DFT results

Sr2AlGaSn2H2 (P3m1) / HSE06 / calculated smallest direct gap 1.319 eV
Mg2PbSe2Te (P3m1, No. 156) / SCAN+rVV10 / enthalpy of formation -0.96 eV per atom
Co5Rh (C2/m, No. 12) / SevenNet-l3i5 (machine-learned potential) / volume per atom 11.4 Å³/atom
Sn3Sr4O10 (I4/mmm, No. 139) / r²SCAN+rVV10 / directionally averaged hole effective mass (harmonic mean) 1.262 m0
Ga5AlCu2Ce2 (Amm2, No. 38) / PET-OMat-S (machine-learned potential) / arithmetic mean of the Voigt and Reuss shear moduli 41.46 GPa / modulus of elasticity (Hill average) 105.0 GPa / Poisson's ratio (Hill) 0.267 / longitudinal wave velocity of the polycrystalline aggregate 4.341 km/s / polycrystalline transverse sound velocity 2.448 km/s / elastic-constant Debye temperature T_D 304.9 K
CrPd3As2 (Ibam) / HSE06 (remark: doubtful: it includes the strain energy of another functional's geometry) / enthalpy of formation -0.37 eV per atom
TlAg7 (Fm-3m, No. 225) / HSE06 / enthalpy of formation 0.03 eV per atom
Ni2WMoTi4 (P4/mmm, No. 123) / PBEsol / DOS near E_F (about ±0.2 eV) 0.937 states/eV per atom / arithmetic mean of the Voigt and Reuss shear moduli 58.35 GPa / modulus of elasticity (Hill average) 158.0 GPa / elastic modulus C11 272.8 GPa / elastic modulus C12 158.1 GPa / elastic modulus C13 119.5 GPa
TcHgF6 (C2/m, No. 12) / LDA / calculated band-gap energy 0.00 eV
PtCrMo2N (P4/mmm, No. 123) / PBEsol (remark: without LO-TO splitting) / highest phonon wavenumber at q = 0 (without LO–TO splitting) 662 cm⁻¹
MoNi2Zn (P4/mmm) / PET-OMat-S (machine-learned potential) / elastic modulus C44 121.7 GPa / Poisson's ratio (Hill) 0.304 / longitudinal wave velocity of the polycrystalline aggregate 5.685 km/s / polycrystalline transverse sound velocity 3.014 km/s / elastic-constant Debye temperature T_D 431.2 K
Al3GaP3As (R3m, No. 160), using the GaAl3P3Sb cell parameters / GFN1-xTB (tight binding) / elastic modulus C44 27.70 GPa / Poisson's ratio (Hill) 0.263 / longitudinal wave velocity of the polycrystalline aggregate 5.781 km/s / polycrystalline transverse sound velocity 3.280 km/s / elastic-constant Debye temperature T_D 384.7 K